Computed values

r2SCAN run on orthorhombic V3W2Mo3 (Immm) finished: V–Mo nearest-neighbor distance = 2.63 Å, NN W–W separation = 2.68 Å
r2SCAN run on monoclinic ScAgZn11 (C2/m) finished: NN Zn–Zn separation = 2.52 Å, Ag–Zn nearest-neighbor distance = 2.56 Å, Sc–Zn nearest-neighbor distance = 3.08 Å
r²SCAN+U run on orthorhombic Cu3TiF8 (C222) finished: Ti–F nearest-neighbor distance = 1.87 Å, Cu–F nearest-neighbor distance = 1.94 Å
r2SCAN run on rhombohedral CaHg2TeO6 (R-3) finished: Te–O nearest-neighbor distance = 1.94 Å, Hg–O nearest-neighbor distance = 2.21 Å, Ca–O nearest-neighbor distance = 2.32 Å
r2SCAN run on NiGaGe (R-3m) finished: Ni–Ge nearest-neighbor distance = 2.40 Å, Ni–Ga nearest-neighbor distance = 2.46 Å
r²SCAN+rVV10 run on triclinic C16H14N2O10 (P-1) finished: H–O nearest-neighbor distance = 0.97 Å, C–H nearest-neighbor distance = 1.08 Å, C–O nearest-neighbor distance = 1.23 Å, NN N–N separation = 1.26 Å, NN C–C separation = 1.38 Å
r²SCAN+rVV10 run on triclinic C12H16Cl2MnN2O3 (P-1) finished: H–O nearest-neighbor distance = 0.98 Å, H–C nearest-neighbor distance = 1.08 Å, N–C nearest-neighbor distance = 1.34 Å, H–Cl nearest-neighbor distance = 2.01 Å, N–Mn nearest-neighbor distance = 2.20 Å, Mn–Cl nearest-neighbor distance = 2.48 Å
r²SCAN+rVV10 run on TaNb2WTe8 (Imm2) finished: W–Te nearest-neighbor distance = 2.72 Å, Ta–Te nearest-neighbor distance = 2.78 Å, Nb–Te nearest-neighbor distance = 2.79 Å
r2SCAN run on orthorhombic cesium 5-azidotetrazolate (CsCN7) (P2_12_12_1) finished: NN N–N separation = 1.13 Å, C–N nearest-neighbor distance = 1.33 Å, Cs–N nearest-neighbor distance = 3.19 Å
r²SCAN+U+rVV10 run on trigonal TlNpVCl6 (P-31c) finished: V–Cl nearest-neighbor distance = 2.50 Å, Np–Cl nearest-neighbor distance = 2.75 Å, Tl–Cl nearest-neighbor distance = 3.14 Å
r2SCAN run on rhombohedral NaAgF6 (R-3) finished: Ag–F nearest-neighbor distance = 1.89 Å, Na–F nearest-neighbor distance = 2.31 Å
r2SCAN run on tetragonal Ti5Ni3 (I4/mcm) finished: NN Ni–Ni separation = 2.41 Å, NN Ti–Ti separation = 2.41 Å, Ti–Ni nearest-neighbor distance = 2.48 Å